First-principles data

[GGA-PBE] carbon [Fd-3m], neutral interstitial C, 54-atom cell, from the pure elements (remark: doubtful): defect formation enthalpy ΔHf = 12.0 eV
[r²SCAN] copper, (110)-oriented film, about 9 Å thick: D(E) averaged from about 0.2 eV below to about 0.2 eV above EF = 0.273 states/eV per atom
[r²SCAN] thenardite-type silver(I) sulfate, (010) slab, 14.2 Å film: CBM depth below vacuum = 4.7 eV
[PET-OMat-S (machine-learned potential)] intermetallic Fe2CoNi2 [I4/mmm], Ga substitutional on Ni, 1 in 10: substitutional energy = -0.7 eV
[GGA-PBE] ordered Sn0.5Ge0.5N [Ima2], (010) slab, 3.8 Å film: valence band maximum below the vacuum level = 4.9 eV
[revPBE] face-centered cubic nickel, (111) slab, 7.9 Å film: net magnetic moment μ = 0.6 μB per atom
[HSE06] ordered InP0.5As0.5 [P2_13], (001) slab, 3.7 Å film: CBM depth below vacuum = 3.4 eV
[GGA-PBEsol] CoMnP2 (cobalt manganese phosphide) [Pmn2_1], (010) slab, 5.1 Å film (remark: doubtful): surface energy = 3.1 J/m²
[r2SCAN+rVV10] 2H-tungsten(IV) telluride, atomically thin sheet, 2 layers: energy of cleavage = 0.4 J/m²
[PBE+D3(BJ)] indium(II) sulfide [P6_3/mmc], Sn substitutional on In, 1 in 16: length of lattice vector a = 3.886 Å, c-axis lattice parameter = 16.18 Å, mean dopant–neighbour distance over the 4 closest atoms = 2.671 Å, volumetric strain based on volume per atom = 0.830 %
[PBEsol+D3(BJ)] aurous bromide [P4_2/ncm], atomically thin sheet, 4 layers: valence band maximum below the vacuum level = 5.3 eV
[revPBE] Pb2HfZrO6 [R3m], neutral Pb vacancy (site 1 of 2), 30-atom cell, from the pure elements (remark: doubtful: it includes the strain energy of another functional's geometry): defect formation enthalpy ΔHf = 4.3 eV
[LAK] Li3VS4 (lithium vanadium sulfide) [P-43m]: formation energy from the elements = -1.3 eV atom⁻¹
[GGA-PBEsol] Ga2AlBAs4 [P3m1], (11-20) surface, 7.7 Å film: ⟨dNN⟩ = 2.279 Å, slab thickness between the outermost nuclei = 6.592 Å, shortest interatomic distance d_min = 2.011 Å
[vdW-DF-C09] Sc8P3I3 [P-1]: D(E) averaged from about 0.4 eV below to about 0.4 eV above EF = 0.806 states/eV per atom
[vdW-DF-cx] ordered Hf0.5Zr0.5TiMoN3 [Pm] (remark: doubtful: it includes the strain energy of another functional's geometry): formation energy from the elements = -1.5 eV atom⁻¹